Calculated properties

crystal  case  theory  remark  result
breakdown of SiF₂CH₃ already adsorbed on Ni/Si-terminated NiSi(111) into CH₃* and SiF₂*  -  harmonic transition-state theory on rev-vdW-DF2  this method missed its lab check on barriers; a stray imaginary mode, so a lower structure may lie near  log10 of the forward rate constant in s⁻¹ (200 °C) 3.5; log10 of the forward rate constant in s⁻¹ (300 °C) 5.1; log10 of the forward rate constant in s⁻¹ (400 °C) 6.2; log10 of the backward rate constant in s⁻¹ (300 °C, per site at unit coverages) 1.8
transfer of one hydrogen atom from adsorbed MoO(NH₂) to the Mo/N-terminated β-Mo₂N(001) surface to leave adsorbed MoO(NH)  -  harmonic transition-state theory on RPBE//rev-vdW-DF2  the program warned about an electronic state  log10 of the forward rate constant in s⁻¹ (200 °C) 2.3; log10 of the forward rate constant in s⁻¹ (300 °C) 4.2; log10 of the forward rate constant in s⁻¹ (400 °C) 5.6; log10 of the backward rate constant in s⁻¹ (300 °C, per site at unit coverages) 2.7
H₂O* + Cl* -> HCl* + OH* on Rh (111)  -  harmonic transition-state theory on rev-vdW-DF2  this method missed its lab check on barriers; only an estimate, as no saddle converged  log10 of the forward rate constant in s⁻¹ (200 °C, per site at unit coverages) -2.3; log10 of the forward rate constant in s⁻¹ (300 °C, per site at unit coverages) 0.2; log10 of the forward rate constant in s⁻¹ (400 °C, per site at unit coverages) 2.0; log10 of the backward rate constant in s⁻¹ (300 °C, per site at unit coverages) 11.7
dissociation of adsorbed COOH into CO₂* and H* on Al-terminated Al₃Ta(110)  -  harmonic transition-state theory on optB88-vdW//rev-vdW-DF2  the same calculation in rev-vdW-DF2 missed its lab check on barriers; further bonds break past the saddle  log10 of the forward rate constant in s⁻¹ (200 °C) 4.4; log10 of the forward rate constant in s⁻¹ (300 °C) 5.9; log10 of the forward rate constant in s⁻¹ (400 °C) 6.9; log10 of the backward rate constant in s⁻¹ (300 °C, per site at unit coverages) 3.8
the reaction CO* → C* + O* on Co/Si-terminated CoSi2(110)  -  harmonic transition-state theory on r2SCAN+rVV10//rev-vdW-DF2  the same calculation in rev-vdW-DF2 missed its lab check on barriers; a much lower path may exist  log10 of the forward rate constant in s⁻¹ (200 °C) -10.3; log10 of the forward rate constant in s⁻¹ (300 °C) -6.5; log10 of the forward rate constant in s⁻¹ (400 °C) -3.8; log10 of the backward rate constant in s⁻¹ (300 °C, per site at unit coverages) -8.5; log10 of the reaction probability per collision from the gas (300 °C) -6.6
reaction star-C4* → CCC* + C* on Al-terminated θ-CuAl2(001)  star-C4: three bare carbon atoms around a fourth  harmonic transition-state theory on r2SCAN+rVV10//rev-vdW-DF2  the same calculation in rev-vdW-DF2 missed its lab check on barriers; the surface itself rearranges  log10 of the forward rate constant in s⁻¹ (200 °C) 6.1; log10 of the forward rate constant in s⁻¹ (300 °C) 7.4; log10 of the forward rate constant in s⁻¹ (400 °C) 8.3; log10 of the backward rate constant in s⁻¹ (300 °C, per site at unit coverages) -1.7
decomposition of adsorbed CH₃N(C)CHCN(C)CH₃ to adsorbed CH₃N(C)CHC and adsorbed CH₃NC on the Co(0001) surface  -  harmonic transition-state theory on RPBE//rev-vdW-DF2  -  log10 of the forward rate constant in s⁻¹ (200 °C) 4.1; log10 of the forward rate constant in s⁻¹ (300 °C) 5.7; log10 of the forward rate constant in s⁻¹ (400 °C) 6.8; log10 of the backward rate constant in s⁻¹ (300 °C, per site at unit coverages) 0.5
*MoF₆ + *SiCl₃ → *MoF₅ + *SiCl₃F on Si-terminated Mo₃Si(110)  -  harmonic transition-state theory on rev-vdW-DF2  this method missed its lab check on barriers; the saddle is only one stage's, and another may be higher; DFT didn't follow the whole path  log10 of the forward rate constant in s⁻¹ (200 °C, per site at unit coverages) 0.4; log10 of the forward rate constant in s⁻¹ (300 °C, per site at unit coverages) 2.2; log10 of the forward rate constant in s⁻¹ (400 °C, per site at unit coverages) 3.5; log10 of the backward rate constant in s⁻¹ (300 °C, per site at unit coverages) -0.1
H transfer from NH₃* to hfac* to form Hhfac* and NH₂* on the Cu(111) surface  Hhfac: hexafluoroacetylacetone (enol), hfac: hexafluoroacetylacetonate  harmonic transition-state theory on optB88-vdW//rev-vdW-DF2  the same calculation in rev-vdW-DF2 missed its lab check on barriers; a lower minimum lies just before the saddle  log10 of the forward rate constant in s⁻¹ (200 °C, per site at unit coverages) 3.7; log10 of the forward rate constant in s⁻¹ (300 °C, per site at unit coverages) 5.1; log10 of the forward rate constant in s⁻¹ (400 °C, per site at unit coverages) 6.0
the reaction H2O* + Cl* → HCl* + OH* on Si-terminated MnP-type RhSi(011) (axes b < a < c)  -  harmonic transition-state theory on rev-vdW-DF2  this method missed its lab check on barriers; a lower minimum lies just before the saddle  log10 of the forward rate constant in s⁻¹ (200 °C, per site at unit coverages) 8.9; log10 of the forward rate constant in s⁻¹ (300 °C, per site at unit coverages) 9.4; log10 of the forward rate constant in s⁻¹ (400 °C, per site at unit coverages) 9.8
the reaction Mo(CH2CHCH2)Cp(CO)2* → Mo(CH2CHCH)Cp(CO)2* + H* on Mo(110) precovered with 2.9 CH2CHCH2 per nm²  1.75 nm² cell  harmonic transition-state theory on rev-vdW-DF2  this method missed its lab check on clean surfaces' barriers; the layer rearranges into a higher form than its reference, and a lower one may exist; an adsorbed state may be short-lived; the search may have missed a lower arrangement of the layer; only an estimate, as no saddle converged; may be too fast, as any rise to the separated fragments isn't counted  log10 of the forward rate constant in s⁻¹ (200 °C) 11.5; log10 of the forward rate constant in s⁻¹ (300 °C) 11.8; log10 of the forward rate constant in s⁻¹ (400 °C) 11.9
C₂H₅* + O* -> C₂H₄* + OH* on Pt (111)  -  harmonic transition-state theory on RPBE//rev-vdW-DF2  -  log10 of the forward rate constant in s⁻¹ (200 °C, per site at unit coverages) -1.4; log10 of the forward rate constant in s⁻¹ (300 °C, per site at unit coverages) 0.9; log10 of the forward rate constant in s⁻¹ (400 °C, per site at unit coverages) 2.6; log10 of the backward rate constant in s⁻¹ (300 °C, per site at unit coverages) 0.2
C₂H₂* → 2 CH* on Zn-precovered Ir(111) (15.5 Zn/nm²)  cell cross-section 1.03 nm^2  harmonic transition-state theory on rev-vdW-DF2  this method missed its lab check on clean surfaces' barriers; the saddle has no imaginary mode on a rigid slab  log10 of the forward rate constant in s⁻¹ (200 °C) -9.9; log10 of the forward rate constant in s⁻¹ (300 °C) -5.9; log10 of the forward rate constant in s⁻¹ (400 °C) -3.1; log10 of the backward rate constant in s⁻¹ (300 °C, per site at unit coverages) 9.9; log10 of the reaction probability per collision from the gas (300 °C) -16.3
the reaction AlH3Cl* → AlH3* + Cl* on Al/Ni-terminated NiAl(110)  -  harmonic transition-state theory on RPBE//rev-vdW-DF2  no saddle was found on the path  log10 of the forward rate constant in s⁻¹ (200 °C) 4.6; log10 of the forward rate constant in s⁻¹ (300 °C) 6.2; log10 of the forward rate constant in s⁻¹ (400 °C) 7.3
the reaction RuO3(OH)* + H* → RuO3* + H2O* on Al-terminated RuAl(100)  -  harmonic transition-state theory on RPBE//rev-vdW-DF2  a much lower path may exist; probably too high; only an estimate, as no saddle converged  log10 of the forward rate constant in s⁻¹ (200 °C, per site at unit coverages) -10.0; log10 of the forward rate constant in s⁻¹ (300 °C, per site at unit coverages) -5.7; log10 of the forward rate constant in s⁻¹ (400 °C, per site at unit coverages) -2.6; log10 of the backward rate constant in s⁻¹ (300 °C, per site at unit coverages) 3.3
the reaction Al(CH2CHCH2)(N(CH3)2)* → Al(N(CH3)2)* + CH2CHCH2* on Al/Co-terminated CoAl(110)  -  harmonic transition-state theory on rev-vdW-DF2  this method missed its lab check on barriers  log10 of the forward rate constant in s⁻¹ (200 °C) 11.8; log10 of the forward rate constant in s⁻¹ (300 °C) 12.3; log10 of the forward rate constant in s⁻¹ (400 °C) 12.6; log10 of the backward rate constant in s⁻¹ (300 °C, per site at unit coverages) 8.2